Calculated properties

formula	space group	case	method	remark	result
tetragonal IrO2	P42/mnm	magnesium in an interstitial position	RPBE on r²SCAN geometries	not checked against measurements	solution energy (against bulk Mg) -0.27 eV
the reaction Mo(CO)6* → Mo(CO)5* + CO* on Si-terminated tetragonal MoSi2(112) precovered with 3.6 N(CH3)2 per nm²	-	1.65 nm² cell	RPBE//rev-vdW-DF2	-	energy of the transition state relative to the gas-phase reactant 4.62 eV
bimolecular surface reaction of WF6 and AlH2 adsorbates to WF5 and AlH2F adsorbates on the (110) face of tungsten	-	-	optB88-vdW//rev-vdW-DF2	this method puts whole depositions too far uphill; an adsorbed state has a lower form, perhaps behind a barrier	reaction energy (each species adsorbed separately) -2.83 eV
In0.25Ga0.75N(10-10) clean surface	-	reaction Ga(CH3)3(g) → Ga(CH3)2* + CH3* (dissociative adsorption; Ga(CH3)2 goes to the N atom and CH3 to the Ga atom) at two bonded surface atoms (bare Ga and bare N), lateral cell area of 1.39 nm²	RPBE//r²SCAN+rVV10	r2SCAN+rVV10 missed its lab check on barriers; a barrierless path may exist; one random arrangement of the alloy; the saddle may be that of another motion	activation barrier (from the adsorbed state) 0.04 eV; transition-state energy (relative to the separated reactants) -0.36 eV; reverse barrier 0.90 eV
3C-SiC	F-43m	titanium-on-carbon substitution, spin-1/2 defects of charge +1 at 1×10²⁰ cm⁻³, off-site Ti in a vacancy-interstitial-type geometry, free-carrier scattering omitted	r²SCAN + T-matrix and Boltzmann transport	this method missed its lab check on dopants that give free carriers; the defect's scattering is probably a little low; leaves out scattering by the defect's spin or reorientation; may not be converged in the phonon mesh	reduction of the lattice thermal conductivity at 300 K 62 %; added thermal resistivity at 300 K 3.3 m K/kW
GaN	-	defect pair of a boron-on-gallium substitution and an indium-on-gallium substitution, charge +1, C1 symmetry, atom: the defect's B, with 3 N as neighbours	r2SCAN	-	on-site force constant (stiffest axis, with all other atoms held) 28.5 eV/Å²; on-site force constant (middle axis, with all other atoms held) 24.7 eV/Å²; on-site force constant (softest axis, with all other atoms held) 14.7 eV/Å²
zircon-type ZrSiO4	-	defect pair of a lanthanum-on-zirconium substitution and a nitrogen-on-oxygen substitution, most favourable atomic arrangement for each defect charge	r2SCAN	the spin is unsure; the supercell may bias an open shell's anisotropy; not checked against measurements	slope of the formation energy with tensile biaxial strain in the (001) plane (charge 0) -372 meV/%; slope of the formation energy with tensile strain under uniaxial stress along [100] (charge 0, minimum over orientations) -201 meV/%; slope of the formation energy with tensile strain under uniaxial stress along [100] (charge 0, maximum over orientations) -154 meV/%
cubic HfN	Fm-3m	niobium-on-hafnium substitution	optB86b-vdW on r²SCAN geometries	not checked against measurements	solution energy (against bulk Nb and bulk Hf) 1.24 eV
interstitial gallium near the interface between amorphous Al2O3 and the underlying amorphous InGaZn4O7	-	1.0 Å inward from interface 1 in amorphous InGaZn4O7, bonded to 5 O at q = +3 and to 3 O + 1 Zn at q = +1	HSE06	one site in one model; the defect moves or rebonds away from this site; this method missed its lab check	isotropic Ga-69 hyperfine coupling of the atom with the most spin (charge state +2) 3583.6 MHz
non-crystalline In–Ga–Zn oxide with [In]:[Ga]:[Zn] = 3:2:1	-	pristine, quenched model 5	LAK ΔSCF on r²SCAN geometries	such values missed their lab check; a learned potential made the glass	change in the mean binding-energy difference O 1s less In 3d (relative to crystalline In2O3) 0.10 eV; change in the mean binding-energy difference O 1s less Ga 2p (relative to crystalline β-Ga2O3) -0.32 eV; change in the mean binding-energy difference O 1s less Zn 2p (relative to crystalline ZnO) -0.36 eV
Nb in place of one Ir atom 4.4 Å below the Al/Ir-terminated IrAl(110) surface	-	-	rev-vdW-DF2	this method missed its lab check on pure metals	substitution energy (Nb taken from solid Nb, Ir returned to solid Ir) 2.65 eV
cubic NbC	Fm-3m	Cl at a vacancy trap on the C sublattice, 6 Nb and 12 C around Cl, counting C vacancy formation relative to pure C, Cl supplied by HCl with loss of H2	r2SCAN	not checked against measurements; the defect's cell may have distorted, which slightly raises its energy	solution energy (without zero-point energy) 2.86 eV; solution energy (with zero-point energy) 2.87 eV
aqueous-phase [VO(C6H5O2)2(H2O)2]+	-	distorted octahedral, singlet, ligand bound by 2 phenolic O and 1 phenolic OH, protonated at coordinated phenolic O and phenolic O; ligand, in any protonation state: catecholate	B3LYP-D4/C-PCM with no outer waters	-	highest harmonic wavenumber 3795 cm-1
AlAs	-	germanium-on-aluminum substitution, total spin moment of 0 μB in the +1 charge state and 1 μB in the 0 charge state	HSE06	-	mass-weighted displacement ΔQ between the charge states (+1/0) 1.69 amu^½ Å; largest displacement of an atom between the charge states (+1/0) 0.08 Å
amorphous Ru30Ta45N25	-	melt-quenched, atoms at rest	r²SCAN + Kubo-Greenwood on PBEsol geometries	this method missed its lab check on glasses; a learned potential made the glass	residual resistivity 202 μΩ cm
additional Ar atom in a-MoN	-	mean over sampled cells, zero-point vibrations neglected	RPBE on rescaled r²SCAN geometries	not checked against measurements; a saddle's energy may be too low, if the glass itself settled; leaves out a cell with no converged saddle; for H in metallic glasses such barriers are mostly above the measured ones; a learned potential made the glass	activation energy of permeation (per atom, from Ar gas) 7.89 eV